Calculated properties

Q: What does PBEsol ΔSCF on r2SCAN+rVV10 geometries give for a surface Ni atom (bonded to 4 Si, and to Hf of the adsorbate; 0.1 Å below the adsorbate-free surface's top heavy atom) beside intact adsorbed Hf(NMe2)4 on pristine (010) facet of Pnma NiSi (smallest lattice constant b) (θ = 0.44 nm⁻²) (remark: its lab check passed, but had no case like this; the thin slab distorts; the surface is metastable, as it has a lower form; partly dissociated, with a bond stretched by over 18%)?
A: The Ni 2p3/2 core-level shift with respect to the substrate line is -0.64 eV.